Simulation summary

diffusion of the pair of substitutional P and a vacancy on Si sites along the coincidence interface of C54 TiSi2(001) with Si-terminated 3C-SiC(111) (10.7° twist, 3:7 matching of 2D unit cells, 1.6% and 1% strain on the SiC side, axes a, b, c in order of increasing length) was studied in DFT-r2SCAN (remark: this method missed its lab check; an idealized interface), where its segregation energy from the same defect in bulk TiSi2 (negative if bound) equals -2.23 eV.
Within transition-state theory on RPBE//r2SCAN+rVV10, the reaction O-SnMe3* + H2O → O-SnMe2(OH)* + CH4 (co-reactant's ligand exchange; following O-H* + SnMe4 → O-SnMe3* + CH4; the grafted Sn is bonded to one O of the surface) on α-cristobalite SiO<sub>2</sub>(101) with a single-silanol density of 4.9 nm⁻² (A<sub>cell</sub> = 1.63 nm²) (remark: r2SCAN+rVV10 missed its lab check on barriers) is found to have a log10 of the rate constant of crossing the barrier in s⁻¹ (from the adsorbed state, 300 °C) of 1.8.
Within transition-state theory with Eckart tunneling on PBE0-D3(BJ)//ωB97X-D3(BJ), the gas-phase protolysis Pt(CH3)CpI2 + HI → PtCpI3 + CH4 (remark: the same calculation in ωB97M-V missed its lab check on rates) is found to have a log10 of the rate constant in cm³ molecule⁻¹ s⁻¹ (100 °C, high-pressure limit) of -31.1, a log10 of the rate constant in cm³ molecule⁻¹ s⁻¹ (200 °C, high-pressure limit) of -27.4, a log10 of the rate constant in cm³ molecule⁻¹ s⁻¹ (300 °C, high-pressure limit) of -25.0 and a log10 of the rate constant in cm³ molecule⁻¹ s⁻¹ (400 °C, high-pressure limit) of -23.3.
Iron replacing yttrium (FeY) in cubic Y<sub>2</sub>O<sub>3</sub> in Ia-3 (on Y bonded to 6 O at 2.28 Å on average, magnetization 3 μB per cell at charge +2 and 4 μB per cell at charge +1) was studied in DFT-r2SCAN (remark: this method missed its lab check), where its transition level above valence band (+2/+1) equals 0.50 eV and its transition level below conduction band (+2/+1) equals 4.17 eV.